A Zn atom (bonded to 4 O; 3.02 Å from the defect) at interstitial H (charge +1; as a hydroxyl; nearest metals Zn at 2.5 Å, Zn at 2.6 Å, In at 2.7 Å, Zn at 2.9 Å and Zn at 3.0 Å) in InGaZnO<sub>4</sub> quenched into the amorphous state at 3 K ps⁻¹ was studied in HSE06 on r2SCAN geometries (remark: such values missed their lab check; a learned potential made the glass), where its ⁶⁷Zn quadrupole coupling constant (C_Q) equals 26.1 MHz.